Simulation summary

| formula | space group | system | functional | remark | result | observed |
|---|---|---|---|---|---|---|
| MoNb₃S₈ | R3m | -1.5% biaxial strain in the (0001) plane | SOGGA11 | - | density of states within about 0.4 eV of the Fermi level 0.620 states/eV per atom | - |
| YCl | R-3m | - | rev-vdW-DF2 | doubtful: a missing or small moment may come from starting with too little spin, or none | density of states within about 0.2 eV of the Fermi level 1.853 states/eV per atom; mean Fermi velocity 0.770 10⁵ m/s | - |
| TiCo2Si | Fm-3m | - | PBEsol+SOC | - | net moment 0.49 μB per atom | saturation moment per atom 0.49 μB (L2_1) |
| TlAsF6 | R-3 | +3% biaxial strain in the (11-20) plane, other dimensions held | BEEF-vdW | - | calculated band gap 4.78 eV | - |
| RuIn2 | Fddd | - | r2SCAN+rVV10 | - | density of states within about 0.2 eV of the Fermi level 0.114 states/eV per atom | - |
| Al₃P₂As | Imm2 | +1.6% biaxial strain in the (001) plane | DD-r2SCANH | - | calculated band gap 2.22 eV | - |
| Au₄Rh₄Pt | I4/mmm | - | PBEsol | - | energy of formation 0.17 eV per atom | - |
| Al₃CuPt₄ | P4/mmm | - | HSE12s | - | calculated band gap 0.00 eV | - |
| HfCa₆O₈ | Fm-3m | - | PBEsol | without LO-TO splitting | top optical phonon 606 cm⁻¹ | - |
| WO₃ | Pbcm | +0.75% uniaxial strain along [100] | HSE06 | - | calculated smallest direct gap 2.623 eV | unstrained WO3 (P21/c): smallest direct gap 3.5 eV (direct optical gap, photoelectrochemical) |
| Ag₂BeSiTe₄ | I-4 | - | HSE06 | - | calculated smallest direct gap 1.834 eV | - |
| Cu2O | Fm-3m | - | PBEsol | - | lowest optical phonon at the zone centre (negative if imaginary) -324.4 cm⁻¹ | - |
| PbGeSi₂O₈ | Immm | - | B3LYP | - | calculated smallest direct gap 3.400 eV | - |
| Ru₄Sc₂BCSi₂ | Amm2 | - | r²SCAN | - | calculated band gap 0.00 eV | - |
| ordered Sn₀.₂Si₀.₄Ge₀.₄ | Cm | at 0.5 GPa | rev-vdW-DF2 | - | volume 24.5 Å³ per atom | - |
| MoBr₃ | C2/m | - | LC-ωPBE | - | largest spin moment on one atom 2.464 μB | - |
| YCu4Ga | Cmmm | - | HSE06 | - | density of states within about 0.2 eV of the Fermi level 0.387 states/eV per atom | - |
| ZnAgCuSiTe₄ | I-4 | - | r²SCAN | - | calculated band gap 0.45 eV | - |
| MoRuNb₂ | C2/m | - | PET-MAD-S 1.6 (machine-learned potential) | - | bulk modulus 178 GPa | - |
| MoZnN₂ | P6₃/mmc | +1.5% biaxial strain in the (10-10) plane, other dimensions held | TM | - | energy relative to the unstrained cell 7.328 meV/atom; mean in-plane stress, positive in tension 8.583 GPa | - |
| HfVTi2S8 | P3m1 | on the lattice of HfZrTi2S8 | r2SCAN+rVV10 | - | net moment 0.08 μB per atom | - |
| tetragonal HfSrO₃ | I4/mcm | +2% biaxial strain in the (001) plane | PBEsol | - | lowest optical phonon at the zone centre (negative if imaginary) -103.0 cm⁻¹; mean electronic relative permittivity 4.469; long-wavelength refractive index (mean over directions) 2.114; birefringence (extraordinary less ordinary index) 0.034 | - |
| LuGeBi | Cmcm | on the lattice of YGeBi | PBEsol+U+D3(BJ) | - | density of states within about 0.2 eV of the Fermi level 0.359 states/eV per atom | - |
| D1a Ni₄W | - | - | HSE06 | - | density of states within about 0.4 eV of the Fermi level 0.530 states/eV per atom | - |